DFT results

Within hybrid DFT (HSE06), Al5O6(BO3) [Cmc21] is found to have a calculated band-gap energy of 6.80 eV.

orthorhombic Sc3AsS2 [Immm, orthorhombic] was studied in DFT (r2SCAN), where its calculated band-gap energy equals 0.00 eV.